Calculations on rhombohedral CS4Zr3 (space group R-3m) with r2SCAN yield a volume per atom of 21 Å³/atom. With r2SCAN, we obtain for triclinic BaCs6K2O9Ti2 (space group P-1) a volume per atom of 24 Å³/atom. With r2SCAN, we obtain for tetragonal Ru2VY (space group P4/mmm) a volume per atom of 16 Å³/atom. With r2SCAN, we obtain for triclinic Mg6MoO78Te35 (space group P1) a volume per atom of 14 Å³/atom.